SiO2(101) (α-cristobalite, 4.9 single silanols/nm²), band of the symmetric Al-C stretch of CH3 bonded to Al (mixed with the rock of CH3 bonded to Al; the higher in wavenumber of 2 such; one mode per cell) at the reacting site after the step O-SiMe3* + Al2Me6 → O-Al2Me5* + SiMe4 (earlier: SiMe3(NMe2) binds at O-H and loses NMe2 as HNMe2), slab model with a cell area of 1.6 nm² | PBEsol (remark: such values missed their lab check in r2SCAN+rVV10; the product may have lower forms) | harmonic wavenumber: 577 cm-1
zinc-blende GaAs (space group F-43m), Si on As's site next to Sn on Ga's site, charge 0, C3v symmetry, local vibrational mode: the 2nd highest of 2, mainly a stretch of Sn-Si | HSE06 at r2SCAN's lattice | harmonic wavenumber (64-site cell, one k-point): 375 cm-1
wurtzite GaN (space group P6_3mc), substitutional Li on the Ga site (Li_Ga), charge -2, C3v symmetry, local vibrational mode: the 2nd highest of 7, mostly of atoms other than the defect's Li | HSE06 at r2SCAN's lattice (remark: may lie within the host's longitudinal optical band) | harmonic wavenumber: 753 cm-1
W(110)-(2×1)-O with O in threefold hollows at half-monolayer coverage, band of the symmetric C-H stretch of CH3 bonded to Si (3 modes per cell) at the reacting site after the step SiMe3(NMe2) → SiMe3* + NMe2*, slab model with a cell area of 1.1 nm² | r2SCAN+rVV10 (remark: such values missed their lab check in r2SCAN+rVV10; the product may have lower forms) | harmonic wavenumber (intensity-weighted mean): 3013 cm-1 | anharmonic wavenumber (Morse estimate): 2884 cm-1 | harmonic wavenumber with D in place of H: 2166 cm-1